oxygen vacancy near the Al<sub>2</sub>SiO<sub>5</sub>/GaN(0001) interface, 4.8 Å deep in a-Al<sub>2</sub>SiO<sub>5</sub> on N-face GaN (000-1), interface 2, 3 Al neighbours; HSE06 (remark: one site in one model); net spin moment, q = +1 1 μB; shortest Al-Al distance across the vacancy in charge state +1 3.21 Å; largest local magnetic moment by Hirshfeld analysis, on Al, charge state +1 0.52 μB
C on O's site with added H near the interface of amorphous HfO2 on amorphous In3GaZn2O8, 6.4 Å into the amorphous In3GaZn2O8 from interface 2; HSE06 (remark: one site in one model; the passivant doesn't stay bonded at the defect); net spin moment, q = +6 1 μB; largest local magnetic moment by Hirshfeld analysis, on C, charge state +6 0.50 μB
interstitial O near the interface of SiO2 on 4H-SiC(1-100), 0.1 Å into the amorphous SiO2 from interface 2, bonded to 1 C + 2 Si at charge +2, bonded to 2 Si at charge -2; HSE06 (remark: one site in one model; its rebonding leaves an atom further out short of a bond; its depth differs with its charge); net spin moment, q = -2 0.00 μB; shortest bond distance from the O atom, to a neighbouring Si, charge state -2 1.626 Å; net atomic charge on the O atom from IAO population analysis, charge state -2 -0.92 e
single F-for-S substitution in a freestanding 2H-MoS<sub>2</sub> monolayer strained in plane to ε<sub>xx</sub> = ε<sub>yy</sub> = +4%; HSE06 (remark: such sites, shapes and spins missed their lab check); net spin magnetic moment (q = +1) 0.0 μB; d<sub>NN</sub>(F–Mo), q = +1 2.25 Å; Bader charge on F (q = +1) -0.73 e; net spin magnetic moment (q = 0) 1 μB; d<sub>NN</sub>(F–Mo), q = 0 2.15 Å; Bader charge on F (q = 0) -0.74 e
near-interface V_O–F defect in the m-HfO<sub>2</sub>(001)/a-SiO<sub>2</sub> stack, 6.2 Å into the a-SiO<sub>2</sub> from interface 1; HSE06 (remark: one site in one model); net spin moment, q = -1 0.00 μB; shortest bond distance from the F atom, to a neighbouring Si, charge state -1 1.695 Å; net atomic charge on the F atom from IAO population analysis, charge state -1 -0.61 e
single C atom on free-standing graphene with a divacancy whose 4 edge carbons are substituted by N, at the saddle point for passage through the sheet; r²SCAN+rVV10 (remark: changing places with one of the sheet's atoms may be far easier); total spin magnetic moment 0.00 μB
P_Si–H complex near the Si(001)/Al<sub>2</sub>O<sub>3</sub> interface, 3.2 Å beneath the top (001) surface of Si in contact with Al<sub>2</sub>O<sub>3</sub>, interface 1; HSE06 (remark: one site in one model; the passivant doesn't stay bonded at the defect); net spin moment, q = 0 0.00 μB
C substituting for O, with H added, near the a-HfO<sub>2</sub>/a-InGaZn<sub>4</sub>O<sub>7</sub> interface, 0.2 Å into the a-HfO<sub>2</sub> from interface 1; HSE06 (remark: one site in one model; the passivant doesn't stay bonded at the defect); net spin moment, q = +5 0.00 μB
a Si vacancy with added H near the interface of pseudomorphic Si0.75Ge0.25 on Si(001), 3.4 Å into the Si0.75Ge0.25 from interface 1; HSE06 (remark: one site in one model); net spin moment, q = -2 1 μB; shortest bond distance from the H atom, to a neighbouring Si, charge state -2 1.487 Å; net atomic charge on the H atom from IAO population analysis, charge state -2 -0.06 e; largest local magnetic moment by Hirshfeld analysis, on Si, charge state -2 0.21 μB
SiO<sub>2</sub> on (110)-oriented Si, Si dangling bond (backed by three Si, a centre of the Pb family) with added Cl near the interface, 0.8 Å on the silicon side of interface no. 2; HSE06 (remark: one site in one model); net spin moment, q = 0 0.00 μB; shortest bond distance from the Cl atom, to a neighbouring Si, charge state 0 2.043 Å; net atomic charge on the Cl atom from IAO population analysis, charge state 0 -0.24 e
N substituting for O, with H added, near the a-Al<sub>2</sub>O<sub>3</sub>/a-InGaZnO<sub>4</sub> interface, 6.6 Å into the a-InGaZnO<sub>4</sub> from interface 2; HSE06 (remark: one site in one model; the passivant doesn't stay bonded at the defect); net spin moment, q = +5 1 μB; largest local magnetic moment by Hirshfeld analysis, on N, charge state +5 0.52 μB
H interstitial near the interfaces of a HfO<sub>2</sub>/SiO<sub>2</sub>/Si(001) gate stack, 4.8 Angstrom into the amorphous HfO<sub>2</sub> layer from interface 2, the first SiO<sub>2</sub>–HfO<sub>2</sub> interface, bonded to 1 O at charge +1, to 3 Hf at charge -1; HSE06 (remark: one site in one model); net spin moment, q = -1 0.00 μB; shortest bond distance from the H atom, to a neighbouring Hf, charge state -1 2.028 Å; net atomic charge on the H atom from IAO population analysis, charge state -1 -0.32 e
As dangling bond (backed by two Ga and one As) with Se in place of the As near the interface of Al2O3 on As-terminated GaAs(001), 1.2 Å from interface 2 on the GaAs side, bottom As-terminated GaAs(001) surface in contact with Al<sub>2</sub>O<sub>3</sub>; HSE06 (remark: one site in one model); net spin moment, q = -1 1 μB; shortest bond distance from the Se atom, to a neighbouring Ga, charge state -1 2.440 Å; net atomic charge on the Se atom from IAO population analysis, charge state -1 -0.19 e; largest local magnetic moment by Hirshfeld analysis, on As, charge state -1 0.45 μB
2 H at a regular Si–Si bond near the interface of SiO<sub>2</sub> on Si<sub>0.75</sub>Ge<sub>0.25</sub>(001) held at the Si lattice constant by strain, 1.5 angstroms inside the Si<sub>0.75</sub>Ge<sub>0.25</sub> from interface 1; HSE06 (remark: one site in one model); net spin moment, q = +1 1 μB; largest local magnetic moment by Hirshfeld analysis, on Ge, charge state +1 0.50 μB
interstitial H near SiO<sub>2</sub> on polar GaN faces, 1.5 Å into the amorphous SiO2 from interface 1, the Ga face, (0001), of GaN against SiO2, bonded to 1 O at charge +1, bonded to 1 Ga at charge -1; HSE06 (remark: one site in one model; the H stays a proton, with its electrons on the stack's own atoms); net spin moment, q = 0 1 μB; shortest bond distance from the H atom, to a neighbouring O, charge state 0 0.975 Å; net atomic charge on the H atom from IAO population analysis, charge state 0 0.43 e; largest local magnetic moment by Hirshfeld analysis, on Ga, charge state 0 0.52 μB
complex of one oxygen vacancy and 2 fluorine atoms near the interface of Si<sub>4</sub>O<sub>5</sub>N<sub>2</sub> on Si(001), 0.6 Å on the silicon side of interface no. 2; HSE06 (remark: one site in one model); net spin moment, q = +2 0.00 μB
near-interfacial O_i defect in an a-Al<sub>2</sub>O<sub>3</sub>/a-In<sub>3</sub>GaZn<sub>2</sub>O<sub>8</sub> stack, d = 5.0 Å from interface 2 into a-Al<sub>2</sub>O<sub>3</sub>, first shell: 2 Al / 1 O (charge 0), 3 Al (charge -2); HSE06 (remark: one site in one model; its depth differs with its charge); net spin moment, q = -2 0.00 μB; shortest bond distance from the O atom, to a neighbouring Al, charge state -2 1.795 Å; net atomic charge on the O atom from IAO population analysis, charge state -2 -0.90 e
an adatom of Mn on free-standing monolayer 2H-WSe2; HSE06 (remark: such sites, shapes and spins missed their lab check); net spin magnetic moment (q = +1) 6 μB; d<sub>NN</sub>(Mn–Se), q = +1 2.74 Å; Mn height above the top atomic layer in charge state +1 1.93 Å; Bader charge on Mn (q = +1) 0.78 e; net spin magnetic moment (q = 0) 5 μB; d<sub>NN</sub>(Mn–Se), q = 0 3.35 Å
near-interfacial O_i defect in an a-La<sub>2</sub>O<sub>3</sub>/a-SiO<sub>2</sub> stack, distance to interface 1 = 1.8 Å, in a-La<sub>2</sub>O<sub>3</sub>, CN(La) = 4 at q = +2, CN(La) = 4 at q = -2; HSE06 (remark: one site in one model; the defect moves or rebonds away from this site); net spin moment, q = -1 1 μB; shortest bond distance from the O atom, to a neighbouring La, charge state -1 2.301 Å; net atomic charge on the O atom from IAO population analysis, charge state -1 -0.73 e; largest local magnetic moment by Hirshfeld analysis, on O, charge state -1 0.47 μB
dangling bond on a Ge atom bonded to three O, with H added, near the interface of GeO<sub>2</sub> on Ge(001), 3.6 Å into the a-GeO<sub>2</sub> from interface 2; HSE06 (remark: one site in one model); net spin moment, q = 0 0.00 μB
a P vacancy near the interface of HfO2 on In-terminated InP(001), 2.0 Å into the InP from interface 2, the lower cation-terminated (001) face of InP against HfO2, at a site bonded to 4 In; HSE06 (remark: one site in one model); net spin moment, q = -1 0.00 μB; shortest In-In distance across the vacancy in charge state -1 3.02 Å
interstitial O near the interface of amorphous Al2O3 on monolayer MoS2, 0.4 Å into the monolayer MoS2 from interface 1, bonded to 1 S at charge 0, bonded to 2 Al + 1 H at charge -2; HSE06+D3(BJ) (remark: one site in one model; the defect moves or rebonds away from this site; its depth differs with its charge); net spin moment, q = -1 1 μB; shortest bond distance from the O atom, to a neighbouring H, charge state -1 0.964 Å; net atomic charge on the O atom from IAO population analysis, charge state -1 -0.56 e; largest local magnetic moment by Hirshfeld analysis, on O, charge state -1 0.53 μB
O vacancy near the monoclinic-ZrO<sub>2</sub>(001)/amorphous-SiO<sub>2</sub> interface, within a-SiO<sub>2</sub>, 4.6 Å beyond interface 2, first shell of 2 Si; HSE06 (remark: one site in one model); net spin moment, q = +1 1 μB; shortest Si-Si distance across the vacancy in charge state +1 3.97 Å; largest local magnetic moment by Hirshfeld analysis, on Si, charge state +1 0.69 μB
O vacancy with added NH near the interface of SiO2 on Si0.5Ge0.5(001) strained to Si, 0.3 angstroms inside the Si<sub>0.5</sub>Ge<sub>0.5</sub> from interface 1; HSE06 (remark: one site in one model); net spin moment, q = 0 0.00 μB
S_O substitutional defect near the interface of amorphous HfO<sub>2</sub> on 1L MoS<sub>2</sub>, within a-HfO<sub>2</sub>, 1.4 Å beyond interface 2, first shell of 4 Hf; HSE06+D3(BJ) (remark: one site in one model); net spin moment, q = 0 0.00 μB; shortest bond distance from the S atom, to a neighbouring Hf, charge state 0 2.463 Å; net atomic charge on the S atom from IAO population analysis, charge state 0 -0.51 e
one Cl atom on a suspended h-BN monolayer with a V_B whose 3 rim atoms are O-substituted, in the landing configuration; RPBE-D3(0) on r²SCAN+rVV10 geometries; total spin magnetic moment 1 μB
nitrogen vacancy near the a-Al<sub>2</sub>O<sub>3</sub>/a-Si<sub>3</sub>N<sub>4</sub> interface, within a-Si<sub>3</sub>N<sub>4</sub>, 1.8 Å beyond interface 2, first shell of 3 Si; HSE06 (remark: one site in one model); net spin moment, q = 0 1 μB; shortest Si-Si distance across the vacancy in charge state 0 2.34 Å; largest local magnetic moment by Hirshfeld analysis, on Si, charge state 0 0.32 μB
single Ti-for-W substitution in a freestanding 2H-WS<sub>2</sub> monolayer strained in plane to ε<sub>xx</sub> = ε<sub>yy</sub> = +2%; HSE06 (remark: may be a broken-symmetry spin state; such sites, shapes and spins missed their lab check); net spin magnetic moment (q = 0) 0.0 μB
vacant O site near the interface of orthorhombic-phase Hf<sub>0.5</sub>Zr<sub>0.5</sub>O<sub>2</sub>(100) on amorphous Al<sub>2</sub>O<sub>3</sub>, interface 2, 5.8 Å deep in orthorhombic Hf<sub>0.5</sub>Zr<sub>0.5</sub>O<sub>2</sub>, 2 bonds to Hf and 1 to Zr; HSE06 (remark: one site in one model); net spin moment, q = 0 0.00 μB; smallest Zr-Hf spacing across the vacancy for defect charge 0 3.45 Å
one C atom on a suspended h-BN monolayer with an SW defect, relaxed defect has out-of-plane asymmetry, one face labeled upper, at the transition state for passing through it; rev-vdW-DF2 on r²SCAN+rVV10 geometries (remark: bonds of the sheet break open; the atom heals the defect); total spin magnetic moment 2 μB; magnitude of the largest atomic moment opposing the main one, in its PAW sphere 0.16 μB; maximum atomic magnetic moment, absolute value integrated over the PAW sphere 0.68 μB
near-interface oxygen interstitial in a-SiO<sub>2</sub>/ML-MoS<sub>2</sub>, 0.1 Å into the monolayer MoS2 from interface 1, bonded to 1 S at charge 0, bonded to 1 S at charge -2; HSE06+D3(BJ) (remark: one site in one model); net spin moment, q = 0 0.00 μB; shortest bond distance from the O atom, to a neighbouring S, charge state 0 1.477 Å; net atomic charge on the O atom from IAO population analysis, charge state 0 -0.86 e
As on Ga's site near the interface of HfO2 on GaAs(110), 4.9 Å into the GaAs from interface 2, the lower (110) face of GaAs against HfO2, at a site bonded to 4 As; HSE06 (remark: one site in one model); net spin moment, q = +2 0.00 μB; distance from the As atom to its nearest bonded neighbour, As, charge state +2 2.470 Å; net atomic charge on the As atom from IAO population analysis, charge state +2 0.30 e